formula, space group, case, method, result
CaGeSe₂, No. 6, -, r2SCAN+rVV10, mass density 4.49 g/cc; E_compound − E_competing phases 37 meV atom⁻¹; energy of cohesion 4.17 eV atom⁻¹
Na₂Cu₅Si₄O₁₄, No. 2, -, r2SCAN meta-GGA, modulus of rigidity (G) 39 GPa; elastic modulus 98 GPa
Pd-Hf-Ga compound Pd₂HfGa, No. 194, "neutral vacancy on the hafnium sublattice, hafnium-rich environment", r2SCAN meta-GGA, E_form 3.49 eV
Ga₄As₃P, No. 215, -, r2SCAN+rVV10, bulk modulus 79 GPa